{"formula": "InBiO4 (indium bismuth oxide)", "sg": "#13", "xc": "HSE06", "theoretical smallest direct gap [eV]": 1.292}
{"formula": "Mg3PtSi3Ge2", "sg": "#189", "case": "in the unit cell of Mg3PtGa3Ge2", "xc": "HSE06", "density of states within about 0.2 eV of the Fermi level [states/eV per atom]": 0.275}